Computed values

When C$_{16}$H$_{48}$Si$_{8}$ (P-1, #2) is calculated with r²SCAN+rVV10, the V/N is 9.8 Å³ per atom.

When Ca5Pd2Ag (I4/mcm) is calculated with r2SCAN meta-GGA, the average interband ε₂ between 800 and 2500 nm is 33.

When CuNiPt$_{2}$Ti$_{2}$Zn$_{2}$ (P-4m2, #115) is calculated with r2SCAN meta-GGA, the Ti 3d PDOS per atom integrated over occupied states is 3.0, the mean energy of the filled titanium 3d states measured from the Fermi level is -2.50 eV, the Ni 3d PDOS per atom integrated over occupied states is 8.9, the mean energy of the filled nickel 3d states measured from the Fermi level is -2.27 eV, the Pt 5d PDOS per atom integrated over occupied states is 9.0 and the mean energy of the filled platinum 5d states measured from the Fermi level is -4.19 eV.

We ran r2SCAN meta-GGA on Cu$_{2}$Li$_{2}$Se$_{4}$Zr (C2/m, #12) and found that its hull distance is 23 meV/atom, its E$_{coh}$ is 4.03 eV atom⁻¹ and its D$_{calc}$ is 5.20 g/cm³.

When NbO$_{8}$SrV$_{2}$ (P-3m1, #164) is calculated with r²SCAN+U, the Nb 4d PDOS per atom integrated over occupied states is 2.6, the mean energy of the filled niobium 4d states measured from the Fermi level is -6.39 eV, the V 3d PDOS per atom integrated over occupied states is 3.0, the mean energy of the filled vanadium 3d states measured from the Fermi level is -5.82 eV, the O 2p PDOS per atom integrated over occupied states is 4.9 and the mean energy of the filled oxygen 2p states measured from the Fermi level is -5.20 eV.

We ran r2SCAN meta-GGA on La3RhAu (Cmcm) (remark: elastically unstable) and found that its elastic tensor component C$_{11}$ is 77.8 GPa, its elastic tensor component C$_{12}$ is 47.3 GPa, its elastic tensor component C$_{13}$ is 35.4 GPa, its elastic tensor component C$_{22}$ is 58.1 GPa, its elastic tensor component C$_{23}$ is 39.5 GPa and its elastic tensor component C$_{33}$ is 71.9 GPa.

We ran r2SCAN meta-GGA on ordered Mg$_{0.8}$Zn$_{0.2}$Ag (P4/mmm, #123) and found that its position of the reflectivity dip is 650 nm and its reflectivity at the dip wavelength is 61 %.

We ran r2SCAN meta-GGA on Ag2Au2In (C2/m) and found that its Ag–Ag nearest-neighbor distance is 2.90 Å, its Au–In nearest-neighbor distance is 2.91 Å, its Ag–Au nearest-neighbor distance is 2.92 Å and its Au–Au nearest-neighbor distance is 2.92 Å.

When Ca$_{2}$MgPd$_{4}$Sb$_{3}$ (P-4m2, #115) is calculated with r2SCAN meta-GGA, the elastic tensor component C$_{11}$ is 115 GPa, the elastic tensor component C$_{12}$ is 47.5 GPa, the elastic tensor component C$_{13}$ is 80.3 GPa, the elastic tensor component C$_{33}$ is 122 GPa, the elastic tensor component C$_{44}$ is 14.2 GPa and the elastic tensor component C$_{66}$ is 22.2 GPa.

When C$_{22}$H$_{18}$O$_{8}$ (P-1, #2) is calculated with r²SCAN+rVV10, the effective electron mass at 4° to the a direction is 2.0 m_e, the effective mass of electrons at an angle of 8° to [111] is 6.6 m_e and the effective mass of electrons at an angle of 12° to [01−1] is 31 m_e.

We ran r²SCAN+U on AgF$_{6}$GaNi (P-31c, #163) and found that its n-type DOS effective mass is 0.35 m_e, its N$_{c}$ at 300 K is 5.2e+18 cm⁻³, its gap to the next-higher conduction band in the same spin channel is 1.02 eV, its opposite-spin CB edge relative to the overall CB minimum is 0.06 eV, its hole mass is 6.3 m_e and its effective hole mass for density of states calculations is 14 m_e.

When AlHf$_{2}$V$_{3}$ (R-3m, #166) is calculated with r2SCAN meta-GGA, the formation energy is -0.14 eV atom⁻¹.

We ran r2SCAN meta-GGA on KNaO$_{2}$Tl$_{2}$ (Cm, #8) and found that its K 3p PDOS per atom integrated over occupied states is 5.9, its DOS-weighted average of E − E$_{VBM}$ over occupied K 3p states is -13.62 eV, its Tl 6s PDOS per atom integrated over occupied states is 1.5, its DOS-weighted average of E − E$_{VBM}$ over occupied Tl 6s states is -4.49 eV, its Tl 6p PDOS per atom integrated over occupied states is 1.0 and its DOS-weighted average of E − E$_{VBM}$ over occupied Tl 6p states is -1.96 eV.

We ran r2SCAN meta-GGA on Ga$_{6}$IrRu$_{5}$ (Immm, #71) and found that its real part of the dielectric function at 633 nm is 2.1 and its Im(ε) at 633 nm is 5.2.

When HfNiRuGa (F-43m) is calculated with r2SCAN meta-GGA, the Hf 5d PDOS per atom integrated over occupied states is 3.0, the mean energy of the filled hafnium 5d states measured from the Fermi level is -3.20 eV, the Ni 3d PDOS per atom integrated over occupied states is 8.8, the mean energy of the filled nickel 3d states measured from the Fermi level is -2.60 eV, the Ru 4d PDOS per atom integrated over occupied states is 7.5 and the mean energy of the filled ruthenium 4d states measured from the Fermi level is -2.64 eV.

We ran r2SCAN meta-GGA on Co6Zn5Ge (P2/m) and found that its electric field gradient (EFG) V$_{zz}$ at germanium nuclei is -2.77 ×10²¹ V/m², its EFG asymmetry parameter η at the Ge site is 0.02, its magnitude of e²qQ/h at the Ge site is 13.1 MHz and its maximum germanium nuclear quadrupole resonance (NQR) frequency is 2.19 MHz.